At the DFT-r2SCAN level, a SrAu₂AgZn₂(112̄0) slab (P3̄m1, trigonal) (film thickness 8.9 Å) shows a mean nearest-neighbour distance of 2.722 angstrom, a separation of the film's two opposite outermost atomic planes of 6.644 angstrom and a minimum distance between any two atoms of 2.563 angstrom.
At the DFT-r2SCAN level, the (11-20) surface of BaSrPdGa (R3m) (8.9 Å film) shows a mean nearest-neighbour distance of 2.820 angstrom, a separation of the film's two opposite outermost atomic planes of 7.130 angstrom and a minimum distance between any two atoms of 2.468 angstrom.
At the DFT-r2SCAN level, a CaCo₂Si₂N(100) slab (I4/mmm, tetragonal) (film thickness 7.4 Å) shows a mean nearest-neighbour distance of 2.003 angstrom, a separation of the film's two opposite outermost atomic planes of 5.785 angstrom and a minimum distance between any two atoms of 1.698 angstrom.
At the DFT-r2SCAN level, a Rb₃O₄F(100) slab (I4/mmm, tetragonal) (film thickness 4.0 Å) shows a mean nearest-neighbour distance of 1.999 angstrom, a separation of the film's two opposite outermost atomic planes of 2.654 angstrom and a minimum distance between any two atoms of 1.330 angstrom.
According to rev-vdW-DF2, a freestanding sheet of manganese disulfide (R3̄m, rhombohedral) (1 ML) has a mean nearest-neighbour distance of 2.318 angstrom, a geometric thickness (center to center of the outermost atoms) of 2.702 angstrom and a lattice parameter along the a axis of 3.262 angstrom.
At the DFT-r2SCAN level, an ordered Hg₀.₈Zn₀.₂Se₀.₄Te₀.₆(112̄0) slab (R3m, rhombohedral) (film thickness 6.6 Å) shows a mean nearest-neighbour distance of 2.654 angstrom, a separation of the film's two opposite outermost atomic planes of 5.124 angstrom and a minimum distance between any two atoms of 2.423 angstrom.
According to DFT-r2SCAN, a PdAuAg₄(100) slab (C2/m, monoclinic) (film thickness 4.3 Å) has a mean nearest-neighbour distance of 2.783 angstrom, a separation of the film's two opposite outermost atomic planes of 2.749 angstrom and a minimum distance between any two atoms of 2.749 angstrom.
At the DFT-r2SCAN level, the (110) surface of MgY2 (P4/mmm) (7.8 Å film) shows a mean nearest-neighbour distance of 3.262 angstrom, a separation of the film's two opposite outermost atomic planes of 5.314 angstrom and a minimum distance between any two atoms of 3.203 angstrom.
According to DFT-r2SCAN, a SrAg₂Zn(112̄0) slab (R3m, rhombohedral) (film thickness 4.5 Å) has a mean nearest-neighbour distance of 2.790 angstrom, a separation of the film's two opposite outermost atomic planes of 2.403 angstrom and a minimum distance between any two atoms of 2.618 angstrom.
According to DFT-r2SCAN, a La₂Cu₂O₅(010) slab (Pbam, orthorhombic) (film thickness 10.4 Å) has a mean nearest-neighbour distance of 2.018 angstrom, a separation of the film's two opposite outermost atomic planes of 9.462 angstrom and a minimum distance between any two atoms of 1.898 angstrom.
At the DFT-HSE06 level, an ordered Ga₀.₅Al₀.₅Sb(110) slab (I4̄2d, tetragonal) (film thickness 17.4 Å) shows a mean nearest-neighbour distance of 2.653 angstrom, a separation of the film's two opposite outermost atomic planes of 15.78 angstrom and a minimum distance between any two atoms of 2.631 angstrom.
At the DFT-r2SCAN level, a TaW₄Mo(001) slab (P2₁/m, monoclinic) (film thickness 15.5 Å) shows a mean nearest-neighbour distance of 2.676 angstrom, a separation of the film's two opposite outermost atomic planes of 14.06 angstrom and a minimum distance between any two atoms of 2.537 angstrom.